Simulation summary

KAsO3 (P-1)
functional: r²SCAN
frequency of the most intense IR-active phonon: 771 cm^-1
intensity of the strongest IR band: 296 km/mol
sum of IR intensities: 1703 km/mol
highest LO frequency of the IR-active modes: 992 cm^-1

F6In2Si (Fmmm)
functional: r2SCAN+rVV10 and r2SCAN
frequency of the most intense IR-active phonon: 740 cm^-1
intensity of the strongest IR band: 1030 km/mol
sum of IR intensities: 3998 km/mol
highest LO frequency of the IR-active modes: 822 cm^-1

Cd2HgMgSe4 (I-42m)
functional: r2SCAN+rVV10 and r2SCAN
frequency of the most intense IR-active phonon: 278 cm^-1
intensity of the strongest IR band: 464 km/mol
sum of IR intensities: 1560 km/mol
highest LO frequency of the IR-active modes: 302 cm^-1

Sr2MgS3 (Pnma)
functional: r²SCAN
frequency of the most intense IR-active phonon: 337 cm^-1
intensity of the strongest IR band: 335 km/mol
sum of IR intensities: 2209 km/mol
highest LO frequency of the IR-active modes: 405 cm^-1

Cu3GeO10P2 (P2_1/m)
functional: r2SCAN and HSE06
frequency of the most intense IR-active phonon: 1040 cm^-1
intensity of the strongest IR band: 2325 km/mol
sum of IR intensities: 11380 km/mol
highest LO frequency of the IR-active modes: 1170 cm^-1

BiMnO5V (P-1)
functional: r2SCAN+U and HSE06
frequency of the most intense IR-active phonon: 743 cm^-1
intensity of the strongest IR band: 1788 km/mol
sum of IR intensities: 7606 km/mol
highest LO frequency of the IR-active modes: 913 cm^-1

HfIn2MnO6 (R3)
functional: r2SCAN+U and HSE06
frequency of the most intense IR-active phonon: 412 cm^-1
intensity of the strongest IR band: 1923 km/mol
sum of IR intensities: 7931 km/mol
highest LO frequency of the IR-active modes: 672 cm^-1

CaAg2O4 (I41/a)
functional: r²SCAN
frequency of the most intense IR-active phonon: 598 cm^-1
intensity of the strongest IR band: 1038 km/mol
sum of IR intensities: 3220 km/mol
highest LO frequency of the IR-active modes: 651 cm^-1

AgSTeY (R-3m)
functional: r2SCAN+rVV10 and r2SCAN
frequency of the most intense IR-active phonon: 262 cm^-1
intensity of the strongest IR band: 785 km/mol
sum of IR intensities: 1457 km/mol
highest LO frequency of the IR-active modes: 308 cm^-1

CuO14S2Sm2Te2 (P-1)
functional: r2SCAN and HSE06
frequency of the most intense IR-active phonon: 1190 cm^-1
intensity of the strongest IR band: 2364 km/mol
sum of IR intensities: 14692 km/mol
highest LO frequency of the IR-active modes: 1251 cm^-1

AlCsF4 (P-62m)
functional: r²SCAN
frequency of the most intense IR-active phonon: 634 cm^-1
intensity of the strongest IR band: 408 km/mol
sum of IR intensities: 1684 km/mol
highest LO frequency of the IR-active modes: 730 cm^-1

BaCdO2 (Pnma)
functional: r²SCAN
frequency of the most intense IR-active phonon: 221 cm^-1
intensity of the strongest IR band: 551 km/mol
sum of IR intensities: 2573 km/mol
highest LO frequency of the IR-active modes: 483 cm^-1

ErS3Sc (Pnma)
functional: r²SCAN
frequency of the most intense IR-active phonon: 240 cm^-1
intensity of the strongest IR band: 650 km/mol
sum of IR intensities: 3566 km/mol
highest LO frequency of the IR-active modes: 406 cm^-1

MnSb2S4 (Pnma)
functional: r2SCAN and PBEsol+U
frequency of the most intense IR-active phonon: 109 cm^-1
intensity of the strongest IR band: 1111 km/mol
sum of IR intensities: 4039 km/mol
highest LO frequency of the IR-active modes: 352 cm^-1

SrGa2B2O7 (Cmcm)
functional: r²SCAN
frequency of the most intense IR-active phonon: 1343 cm^-1
intensity of the strongest IR band: 2348 km/mol
sum of IR intensities: 8549 km/mol
highest LO frequency of the IR-active modes: 1449 cm^-1

pyrochlore Lu2V2O7 (Fd-3m)
functional: PBEsol+U
frequency of the most intense IR-active phonon: 370 cm^-1
intensity of the strongest IR band: 7182 km/mol
sum of IR intensities: 18863 km/mol
highest LO frequency of the IR-active modes: 683 cm^-1

AsCuP (P2_1/c)
functional: r²SCAN
frequency of the most intense IR-active phonon: 350 cm^-1
intensity of the strongest IR band: 11.4 km/mol
sum of IR intensities: 52.8 km/mol
highest LO frequency of the IR-active modes: 365 cm^-1

monoclinic NiP2 (C2/c)
functional: r²SCAN
frequency of the most intense IR-active phonon: 407 cm^-1
intensity of the strongest IR band: 136 km/mol
sum of IR intensities: 576 km/mol
highest LO frequency of the IR-active modes: 424 cm^-1

LuO8RbS2 (P2/c)
functional: r²SCAN
frequency of the most intense IR-active phonon: 1112 cm^-1
intensity of the strongest IR band: 2244 km/mol
sum of IR intensities: 6899 km/mol
highest LO frequency of the IR-active modes: 1300 cm^-1

double perovskite InO6OsSr2
functional: r2SCAN and HSE06
frequency of the most intense IR-active phonon: 574 cm^-1
intensity of the strongest IR band: 1755 km/mol
sum of IR intensities: 9911 km/mol
highest LO frequency of the IR-active modes: 739 cm^-1

Ag2AlGaO4 (P-3m1)
functional: r²SCAN
frequency of the most intense IR-active phonon: 448 cm^-1
intensity of the strongest IR band: 1822 km/mol
sum of IR intensities: 5077 km/mol
highest LO frequency of the IR-active modes: 792 cm^-1

CoLa2O6Ti (P2_1/c)
functional: r2SCAN+U and HSE06
frequency of the most intense IR-active phonon: 244 cm^-1
intensity of the strongest IR band: 1137 km/mol
sum of IR intensities: 11687 km/mol
highest LO frequency of the IR-active modes: 677 cm^-1

Ca5N2S2 (C2/m)
functional: r²SCAN
frequency of the most intense IR-active phonon: 381 cm^-1
intensity of the strongest IR band: 1574 km/mol
sum of IR intensities: 6644 km/mol
highest LO frequency of the IR-active modes: 498 cm^-1

CaO6SeV (P-31c)
functional: r2SCAN and HSE06
frequency of the most intense IR-active phonon: 333 cm^-1
intensity of the strongest IR band: 1892 km/mol
sum of IR intensities: 7035 km/mol
highest LO frequency of the IR-active modes: 763 cm^-1